Relaxed structures from a DFT study of Zr on Y's site next to interstitial O in Y2O3 (Ia-3)

They can include metastable forms, forms that only their symmetry keeps from distorting, and reference structures, such as a clean host or a free molecule. Many lattices were held, and may come from another functional. Learned potentials proposed many of the starting structures, and made any amorphous part.

A supercell with the defect (49 O, 31 Y and 1 Zr atoms, charge +1), relaxed in r2SCAN:
81
Lattice="0 10.6089 0 0 0 -10.6089 -10.6089 0 0" pbc="T T T"
Y -10.592 0.005 -10.588
Y -10.596 5.317 -10.604
Y -7.94 8.324 -10.591
O -6.665 1.475 -9.578
O -3.867 3.894 -9.573
O -9.087 6.687 -9.556
O -1.489 9.241 -9.556
O -1.041 1.493 -9.228
O -9.536 3.807 -9.225
O -4.259 6.801 -9.241
O -6.329 9.164 -9.23
O -3.917 1.157 -9.132
O -6.6 4.225 -9.096
O -1.368 6.351 -9.107
O -9.188 9.606 -9.09
Zr -5.227 2.723 -8.445
Y -10.589 7.969 -8.3
Y -7.58 0.067 -7.954
Y -2.997 5.319 -7.968
Y -2.327 0.001 -7.943
Y -8.299 5.29 -7.944
Y -0.008 2.642 -7.612
Y -5.313 7.966 -7.623
O -5.6 1.171 -7.023
O -6.696 2.152 -6.921
O -4.33 3.745 -6.824
O -1.421 4.24 -6.807
O -6.693 6.362 -6.817
O -3.92 9.524 -6.781
O -9.233 1.044 -6.748
O -9.575 6.788 -6.69
O -1.046 9.105 -6.688
O -1.499 1.359 -6.352
O -3.817 6.64 -6.355
O -9.171 3.947 -6.335
O -6.829 9.268 -6.343
Y -2.678 2.96 -5.333
Y -5.35 5.284 -5.339
Y -0.04 5.313 -5.313
Y -7.977 7.616 -5.312
Y -2.631 8.262 -5.312
Y -0.007 10.58 -5.303
Y -8.117 2.389 -5.178
Y -5.272 10.479 -5.188
O -3.816 1.342 -4.243
O -6.835 3.944 -4.232
O -1.503 6.666 -4.247
O -9.112 9.223 -4.243
O -6.715 1.058 -3.9
O -9.63 1.468 -3.871
O -1.069 3.781 -3.936
O -3.949 4.242 -3.873
O -6.343 6.804 -3.946
O -4.213 9.062 -3.899
O -9.244 6.341 -3.822
O -1.37 9.538 -3.808
Y -5.312 2.647 -3.014
Y -10.605 7.946 -2.981
Y -7.623 5.329 -2.65
Y -2.324 5.291 -2.667
Y -8.308 10.597 -2.644
Y -2.957 10.599 -2.64
Y -0.015 2.664 -2.285
Y -5.296 7.944 -2.301
O -1.359 1.042 -1.478
O -9.23 4.265 -1.493
O -3.926 6.341 -1.5
O -6.658 9.59 -1.506
O -4.242 1.502 -1.396
O -6.339 3.826 -1.384
O -1.044 6.787 -1.374
O -9.552 9.114 -1.36
O -9.086 1.38 -1.018
O -1.502 3.943 -1.033
O -6.798 6.702 -1.039
O -3.793 9.234 -1.036
Y -5.276 0.01 -0.019
Y -2.619 2.303 -0.029
Y -7.945 3.009 -0.015
Y -5.312 5.339 -0.032
Y -2.634 7.617 0

A supercell with the defect (49 O, 31 Y and 1 Zr atoms, charge +1), relaxed in HSE06:
81
Lattice="0 10.6089 0 0 0 -10.6089 -10.6089 0 0" pbc="T T T"
Y -10.592 0.004 -10.588
Y -10.598 5.315 -10.604
Y -7.943 8.323 -10.593
O -6.663 1.477 -9.574
O -3.878 3.89 -9.571
O -9.092 6.685 -9.555
O -1.483 9.239 -9.554
O -1.045 1.491 -9.228
O -9.536 3.809 -9.225
O -4.258 6.798 -9.241
O -6.335 9.168 -9.23
O -3.92 1.16 -9.133
O -6.603 4.222 -9.099
O -1.371 6.351 -9.11
O -9.188 9.599 -9.092
Zr -5.229 2.723 -8.446
Y -10.591 7.966 -8.301
Y -7.578 0.06 -7.955
Y -3.002 5.319 -7.967
Y -2.321 0.001 -7.942
Y -8.304 5.291 -7.943
Y -0.009 2.643 -7.609
Y -5.312 7.965 -7.621
O -5.615 1.186 -7.016
O -6.686 2.15 -6.922
O -4.323 3.746 -6.832
O -1.421 4.242 -6.803
O -6.694 6.364 -6.814
O -3.914 9.518 -6.779
O -9.232 1.045 -6.746
O -9.571 6.786 -6.689
O -1.045 9.109 -6.686
O -1.496 1.361 -6.353
O -3.821 6.64 -6.357
O -9.178 3.946 -6.336
O -6.821 9.267 -6.344
Y -2.674 2.965 -5.331
Y -5.35 5.287 -5.338
Y -0.038 5.314 -5.31
Y -7.976 7.615 -5.311
Y -2.63 8.265 -5.311
Y -0.006 10.583 -5.301
Y -8.112 2.389 -5.184
Y -5.262 10.482 -5.195
O -3.814 1.343 -4.241
O -6.833 3.944 -4.232
O -1.5 6.667 -4.246
O -9.116 9.224 -4.243
O -6.709 1.058 -3.907
O -9.618 1.47 -3.871
O -1.068 3.786 -3.933
O -3.947 4.24 -3.878
O -6.346 6.801 -3.944
O -4.215 9.064 -3.9
O -9.242 6.347 -3.822
O -1.372 9.539 -3.81
Y -5.311 2.647 -3.018
Y -10.606 7.947 -2.983
Y -7.621 5.328 -2.651
Y -2.319 5.292 -2.666
Y -8.308 10.596 -2.646
Y -2.961 10.599 -2.639
Y -0.013 2.661 -2.284
Y -5.296 7.944 -2.299
O -1.362 1.043 -1.475
O -9.231 4.263 -1.49
O -3.926 6.341 -1.497
O -6.661 9.585 -1.503
O -4.243 1.497 -1.396
O -6.344 3.828 -1.386
O -1.047 6.785 -1.375
O -9.551 9.116 -1.361
O -9.087 1.378 -1.022
O -1.5 3.939 -1.035
O -6.794 6.7 -1.041
O -3.797 9.233 -1.037
Y -5.279 0.01 -0.019
Y -2.622 2.299 -0.028
Y -7.946 3.011 -0.015
Y -5.313 5.338 -0.032
Y -2.635 7.614 0.001

A supercell with the defect (49 O, 31 Y and 1 Zr atoms, charge +1), relaxed in PBEsol:
81
Lattice="0 10.6089 0 0 0 -10.6089 -10.6089 0 0" pbc="T T T"
Y -10.592 0.006 -10.588
Y -10.598 5.317 -10.605
Y -2.636 7.611 -10.607
Y -7.942 8.329 -10.592
O -6.665 1.474 -9.579
O -3.871 3.893 -9.572
O -9.098 6.69 -9.555
O -1.48 9.239 -9.554
O -1.045 1.488 -9.227
O -9.534 3.815 -9.223
O -4.258 6.795 -9.237
O -6.334 9.167 -9.228
O -3.914 1.158 -9.142
O -6.605 4.22 -9.101
O -1.373 6.353 -9.112
O -9.186 9.602 -9.097
Zr -5.226 2.721 -8.452
Y -10.591 7.969 -8.306
Y -7.572 0.064 -7.954
Y -3.005 5.319 -7.966
Y -2.319 0.002 -7.943
Y -8.307 5.295 -7.944
Y -0.009 2.643 -7.607
Y -5.313 7.966 -7.617
O -5.585 1.157 -7.038
O -6.687 2.117 -6.92
O -4.33 3.749 -6.825
O -1.422 4.24 -6.798
O -6.696 6.367 -6.809
O -3.915 9.519 -6.776
O -9.234 1.05 -6.747
O -9.572 6.783 -6.691
O -1.047 9.115 -6.69
O -1.495 1.363 -6.354
O -3.824 6.641 -6.356
O -9.173 3.946 -6.339
O -6.82 9.267 -6.342
Y -2.676 2.968 -5.33
Y -5.35 5.286 -5.336
Y -0.037 5.314 -5.311
Y -7.977 7.612 -5.31
Y -2.63 8.269 -5.312
Y -0.007 10.584 -5.304
Y -8.113 2.385 -5.183
Y -5.267 10.481 -5.19
O -3.82 1.344 -4.239
O -6.829 3.942 -4.229
O -1.495 6.669 -4.245
O -9.121 9.225 -4.242
O -6.713 1.06 -3.903
O -9.621 1.468 -3.873
O -1.071 3.79 -3.933
O -3.946 4.239 -3.875
O -6.346 6.798 -3.942
O -4.211 9.068 -3.899
O -9.241 6.347 -3.826
O -1.373 9.537 -3.816
Y -5.311 2.647 -3.018
Y -10.606 7.948 -2.987
Y -2.316 5.293 -2.665
Y -7.617 5.328 -2.65
Y -8.313 10.598 -2.645
Y -2.964 10.599 -2.639
Y -0.013 2.664 -2.281
Y -5.296 7.945 -2.294
O -1.362 1.044 -1.474
O -9.229 4.265 -1.487
O -3.925 6.343 -1.492
O -6.663 9.585 -1.498
O -4.24 1.494 -1.397
O -6.344 3.832 -1.385
O -1.049 6.783 -1.376
O -9.551 9.121 -1.363
O -9.094 1.383 -1.024
O -1.494 3.94 -1.036
O -6.79 6.703 -1.04
O -3.801 9.231 -1.039
Y -5.278 0.009 -0.019
Y -2.62 2.296 -0.03
Y -7.947 3.014 -0.014
Y -5.313 5.339 -0.031

A supercell with the defect (49 O, 31 Y and 1 Zr atoms, charge +1), relaxed in RPBE:
81
Lattice="0 10.6089 0 0 0 -10.6089 -10.6089 0 0" pbc="T T T"
Y -10.592 0.005 -10.588
Y -10.596 5.316 -10.605
Y -7.942 8.322 -10.591
O -6.677 1.469 -9.585
O -3.855 3.901 -9.58
O -9.081 6.683 -9.561
O -1.494 9.244 -9.56
O -1.037 1.5 -9.231
O -9.54 3.799 -9.228
O -4.262 6.81 -9.243
O -6.328 9.157 -9.233
O -3.915 1.151 -9.133
O -6.599 4.234 -9.094
O -1.365 6.347 -9.101
O -9.191 9.609 -9.084
Zr -5.222 2.727 -8.449
Y -10.589 7.969 -8.301
Y -7.583 0.068 -7.955
Y -2.995 5.322 -7.967
Y -2.329 0 -7.943
Y -8.299 5.29 -7.945
Y -0.008 2.641 -7.612
Y -5.315 7.966 -7.625
O -5.592 1.179 -7.012
O -6.695 2.173 -6.918
O -9.236 1.039 -6.754
O -4.324 3.745 -6.821
O -1.415 4.243 -6.813
O -6.691 6.359 -6.824
O -3.923 9.524 -6.786
O -9.579 6.793 -6.689
O -1.042 9.098 -6.687
O -1.506 1.355 -6.347
O -9.163 3.95 -6.331
O -3.812 6.636 -6.349
O -6.839 9.272 -6.339
Y -2.678 2.96 -5.332
Y -5.351 5.284 -5.339
Y -0.041 5.313 -5.313
Y -7.978 7.615 -5.313
Y -2.631 8.261 -5.313
Y -0.008 10.578 -5.304
Y -8.121 2.389 -5.171
Y -5.279 10.473 -5.179
O -1.509 6.663 -4.251
O -3.812 1.338 -4.247
O -6.841 3.947 -4.233
O -9.107 9.225 -4.247
O -6.715 1.055 -3.889
O -9.637 1.47 -3.872
O -1.065 3.774 -3.939
O -3.951 4.245 -3.864
O -6.338 6.812 -3.95
O -4.215 9.052 -3.901
O -9.246 6.337 -3.816
O -1.368 9.541 -3.803
Y -5.312 2.647 -3.012
Y -10.605 7.945 -2.981
Y -7.623 5.33 -2.65
Y -2.324 5.29 -2.667
Y -8.309 10.595 -2.642
Y -2.957 10.599 -2.641
Y -0.016 2.665 -2.285
Y -5.296 7.943 -2.3
O -1.358 1.037 -1.485
O -9.233 4.27 -1.501
O -3.928 6.336 -1.506
O -6.657 9.592 -1.513
O -4.247 1.507 -1.394
O -6.335 3.821 -1.382
O -1.041 6.794 -1.372
O -9.558 9.106 -1.357
O -9.08 1.376 -1.015
O -1.507 3.946 -1.029
O -6.803 6.699 -1.035
O -3.788 9.236 -1.033
Y -5.278 0.009 -0.02
Y -2.618 2.302 -0.031
Y -7.946 3.008 -0.016
Y -5.312 5.341 -0.032
Y -2.633 7.618 0
